{"compound": "monoclinic Sb₂AsS₂", "space_group": "C2/m", "system": "two-dimensional (2D) nanosheet, 3 monolayers", "method": "HISS+SOC", "remark": "doubtful: this k-mesh is coarse for a metal", "ionization potential [eV]": 4.81}